Computed values

HfO$_2$ (Pca2$_1$), interstitial Ni, with the pure elements as reservoirs / rev-vdW-DF2 with HSE06 band edges (remark: a lower state may be missing; not checked against measurements) / defect formation energy at mid-gap 3.46 eV / most stable charge state with the Fermi level at midgap 1 e
hydrogen-terminated Si(111) surface, reaction SiCl4(g) + H* → SiCl3* + HCl(g) (exchange with a surface group; the two bonds swap partners) at a surface Si atom, 1.15 nm² cell / RPBE//r2SCAN+rVV10 (remark: not checked against measurements) / ΔE$_{ads}$ of the pre-reaction complex (negative when bound) 0.16 eV / ΔE$_{rxn}$ (separated reactants → separated products) 0.99 eV / energy of the adsorbed products relative to the separated reactants, prior to desorption 1.05 eV / ΔE$_{des}$ (gaseous product) -0.06 eV
peroxide O-O bond arising from self-trapping of holes (net charge +2) in the amorphous Ga$_2$O$_3$ network, on atoms within a few Å of an O site at the top of the valence band, originally bonded to Ga at 1.87 Å, Ga at 1.98 Å, Ga at 2.07 Å, Fermi level at the conduction band minimum, against the perfect film / HISS (remark: a learned potential made the glass; not checked against measurements, and a related check on crystals missed; one site in one model) / E$_{form}$, charge state +2 5.27 eV
atomic Cl adsorbed on bare Ta(110), coverage 0.81 per nm² / r2SCAN+rVV10 / surface deformation energy 0.11 eV / E$_{int}$ between the deformed adsorbate and surface -5.18 eV / nonlocal vdW term of the adsorption energy -0.18 eV / ΔZPVE upon adsorption 0.03 eV / harmonic wavenumber of the highest-frequency adsorbate mode 259 1/cm
clean Ge(100)-p(2×2) surface with asymmetric dimers, Si atom (in H8NSi3; bonded to 2 H and N, and to Ge of the surface) of reacted trisilylamine (split into H8NSi3 (on Ge) and H (on Ge)), coverage 0.78 per nm² / PBEsol ΔSCF on r2SCAN+rVV10 geometries (remark: its lab check passed, but had no case like this; other products may be lower) / Si 2p3/2 BE (vs. E$_{vac}$ of the adsorbate-free surface, one-point calibration to experiment) 105.53 eV
ZrSi (Cmcm), jump of one host Zr atom into a neighboring Zr vacancy, 3.44 Å jump with fractional vector 0, 0.29, -0.5 / RPBE (remark: not checked against measurements) / activation barrier for the jump 4.51 eV
4H-SiC (P63mc), Fe on Si's site, in its lowest form at each charge / DD-r2SCAN (remark: not checked against measurements) / defect relaxation volume in charge state -1 at E$_F$ = E$_{VBM}$ 4.8 Å^3 / relaxation volume for q = -1, E$_F$ at the CBM 4.3 Å^3 / ∂E^f/∂ε$_{biax}$, (001) plane, tensile ε > 0, q = -1, E$_F$ = VBM -95 meV/% / dE^f/dε under [100] uniaxial tension, charge state -1, E$_F$ = E$_V$ -38 meV/%
the reaction cyclo[CH2CH2CH2CH2CH]* → cyclo[CH2CH2CH2CHCH]* + H* on Ru(10-11) / harmonic transition-state theory on RPBE//rev-vdW-DF2 / log10(k$_f$/s⁻¹) at 200 °C 12.8 / log10(k$_f$/s⁻¹) at 300 °C 12.9 / log10(k$_f$/s⁻¹) at 400 °C 13.0 / log10 of the reverse rate constant in s⁻¹ at 300 °C, per site at unit coverages 7.0
SiF$_3$N(CH$_3$)$_2$(ads) → SiF$_2$N(CH$_3$)$_2$(ads) + F(ads) on Si-terminated IrSi(011) (axes b < a < c) / harmonic transition-state theory on RPBE//rev-vdW-DF2 (remark: the saddle is mainly another motion than the bond's breaking) / log10 of the reverse rate constant in s⁻¹ at 300 °C, per site at unit coverages -3.6 / base-10 logarithm of the reactive sticking coefficient at 300 °C -10.5
gas-phase dissociation GaH2(OMe)⁺ → GaH(OMe) + H⁺ / ωB97M-V//ωB97X-D3(BJ) (remark: not checked against measurements) / fragmentation energy at 0 K 7.46 eV
α-Al$_2$O$_3$ (R$\bar{3}$c), Be-for-Al substitution, charge +3, Be relaxed off the site / r²SCAN / Be off-centering distance d$_{off}$ 0.77 Å
Ti(CH$_3$)* → Ti* + CH$_3$* on the Al-terminated (110) surface of Al$_3$Ti / rev-vdW-DF2 (remark: this method puts whole depositions too far uphill) / reaction energy E$_{rxn}$, non-interacting separate adsorbates 0.60 eV
gaseous WF5(NHMe), name: pentafluoro(methylamido)tungsten / ωB97X-D3(BJ) / largest ∠F–W–N 176 deg
YGe$_3$ (Cmcm), r2SCAN structure, axes c < a < b / r2SCAN + Boltzmann transport with a constant relaxation time (remark: this method missed its lab check on Hall coefficients for a constant mean free path; so anisotropic that a polycrystal's value can lie far from the mean) / ordinary Hall coefficient R$_0$ at 295 K in a weak field parallel to a (negative for electron-like carriers) -1.89 ×10⁻¹⁰ m³/C / 295 K ordinary Hall coeff. (low field, B along b, − for electrons, + for holes) 0.343 ×10⁻¹⁰ m³/C / ordinary Hall coefficient R$_0$ in the low-field limit (T = 295 K, H ∥ c, negative for electrons) 1.84 ×10⁻¹⁰ m³/C / ordinary Hall effect (OHE) coefficient averaged over orientations at 295 K (weak field, negative for electrons) 0.099 ×10⁻¹⁰ m³/C
Si at the Rh(111)/TiN(111) coincidence interface with Ti-terminated TiN, substituting on the most compressed Rh site, one solute atom per 1.00 nm², matched at 16:13 surface cells, rotated by 13.9°, TiN strained by -0.4% and -0.4% / r²SCAN (remark: not checked against measurements; an idealized interface, with no sites tried inside the TiN) / E$_{seg}$ vs. substitutional solute in bulk Rh (E$_{seg}$ < 0: segregation favored) 0.08 eV
interstitial hydrogen near the 4H-SiC(0001)/Al$_2$O$_3$ interface, 2.5 Å into the 4H-SiC from interface 1, the Si face, (0001), of 4H-SiC against Al2O3, bonded to 1 C + 1 Si at charge +1, bonded to 3 Si at charge -1 / r²SCAN (remark: one site in one model; shallow levels aren't counted; its depth differs with its charge) / stable charge state at the VBM of 4H-SiC 1 e / q(E$_F$ = E$_C$), 4H-SiC -1 e